at 0 K, r2SCAN gives orthorhombic KLaNb4O12 (space group #38) a largest linear electro-optic coefficient at constant strain of 77.56 pm/V, a n³r^S in the optimum orientation of 924.7 pm/V and a highest ratio of constant-strain n³r to relative permittivity along the field of 11.43 pm/V.
at 0 K, r2SCAN predicts that tetragonal KBiTi2O6 (space group #107) has a largest linear electro-optic coefficient at constant strain of 42.02 pm/V, a n³r^S in the optimum orientation of 463.5 pm/V and a highest ratio of constant-strain n³r to relative permittivity along the field of 13.69 pm/V.
at 0 K, LDA gives tetragonal Cs2ZnSiO4 (space group #82) a largest linear electro-optic coefficient at constant strain of 2.62 pm/V, a maximum clamped electro-optic figure of merit n³r of 16.7 pm/V and a highest ratio of constant-strain n³r to relative permittivity along the field of 1.27 pm/V.
at 0 K, r2SCAN predicts that monoclinic NaAu(IO3)4 (space group #5) has a largest linear electro-optic coefficient at constant strain of 10.68 pm/V, a maximum clamped electro-optic figure of merit n³r of 79.5 pm/V and a maximum clamped electro-optic figure of merit n³r/ε (ε along the field) of 8.76 pm/V.
at 0 K, r2SCAN+rVV10 predicts that tetragonal Na4SnSe4 (space group #114) has a largest linear electro-optic coefficient at constant strain of 2.72 pm/V, a maximum clamped electro-optic figure of merit n³r of 25.5 pm/V and a maximum clamped electro-optic figure of merit n³r/ε (ε along the field) of 3.06 pm/V.
at 0 K, r2SCAN+rVV10 gives monoclinic CsGaSbBr7 (space group #8) a largest linear electro-optic coefficient at constant strain of 8.49 pm/V, a maximum clamped electro-optic figure of merit n³r of 54.1 pm/V and a maximum clamped electro-optic figure of merit n³r/ε (ε along the field) of 7.82 pm/V.
at 0 K, r2SCAN+rVV10 gives hexagonal NaLiTe (space group #186) a largest linear electro-optic coefficient at constant strain of 7.23 pm/V, a maximum clamped electro-optic figure of merit n³r of 82.7 pm/V and a maximum clamped electro-optic figure of merit n³r/ε (ε along the field) of 5.51 pm/V.
at 0 K, r2SCAN gives monoclinic NaGaTeSe (space group #9) a largest linear electro-optic coefficient at constant strain of 5.01 pm/V, a maximum clamped electro-optic figure of merit n³r of 70.4 pm/V and a maximum clamped electro-optic figure of merit n³r/ε (ε along the field) of 7.70 pm/V.
at 0 K, r2SCAN+rVV10 predicts that rhombohedral CsSiCl3 (space group #160) has a largest linear electro-optic coefficient at constant strain of 7.10 pm/V, a n³r^S in the optimum orientation of 43.4 pm/V and a highest ratio of constant-strain n³r to relative permittivity along the field of 5.12 pm/V.
at 0 K, r2SCAN predicts that monoclinic ordered BaCd0.5Zn0.5O2 (space group #8) has a largest linear electro-optic coefficient at constant strain of 6.59 pm/V, a n³r^S in the optimum orientation of 56.1 pm/V and a highest ratio of constant-strain n³r to relative permittivity along the field of 2.50 pm/V.
at 0 K, r2SCAN gives rhombohedral Ag2GeWO6 (space group #146) a largest linear electro-optic coefficient at constant strain of 5.06 pm/V, a n³r^S in the optimum orientation of 63.4 pm/V and a highest ratio of constant-strain n³r to relative permittivity along the field of 3.32 pm/V.
at 0 K, r2SCAN+rVV10 predicts that zinc-blende ZnSe (space group F-43m) has a largest linear electro-optic coefficient at constant strain of 2.68 pm/V, a n³r^S in the optimum orientation of 43.3 pm/V and a highest ratio of constant-strain n³r to relative permittivity along the field of 4.66 pm/V.
at 0 K, r2SCAN gives Be7NbO9F (space group P2) a largest linear electro-optic coefficient at constant strain of 34.73 pm/V, a n³r^S in the optimum orientation of 272.0 pm/V and a highest ratio of constant-strain n³r to relative permittivity along the field of 15.99 pm/V.
at 0 K, r2SCAN gives rhombohedral Cs2KSbF6 (space group #146) a largest linear electro-optic coefficient at constant strain of 3.62 pm/V, a n³r^S in the optimum orientation of 13.1 pm/V and a highest ratio of constant-strain n³r to relative permittivity along the field of 1.58 pm/V.
at 0 K, r2SCAN predicts that rhombohedral BaTeO3 (space group #161) has a largest linear electro-optic coefficient at constant strain of 7.15 pm/V, a maximum clamped electro-optic figure of merit n³r of 57.2 pm/V and a maximum clamped electro-optic figure of merit n³r/ε (ε along the field) of 4.35 pm/V.
at 0 K, r2SCAN gives tetragonal ordered MgSn0.5Si0.5P2 (space group #82) a largest linear electro-optic coefficient at constant strain of 3.30 pm/V, a n³r^S in the optimum orientation of 74.2 pm/V and a highest ratio of constant-strain n³r to relative permittivity along the field of 7.09 pm/V.